Computed values

Within r2SCAN+U, Li8Mn3Ge4O15 [Cm] is found to have a largest atomic moment of 3.91 μB, a magnetisation of 0.00 T and a lead of parallel spins over the best other order of -155 meV per magnetic atom.
Within r²SCAN, YCrS3 [Pnma] (remark: the magnetic order is undecided) is found to have a largest atomic moment of 2.73 μB, a magnetisation of 0.37 T and a lead of parallel spins over the best other order of 0.0 meV per magnetic atom.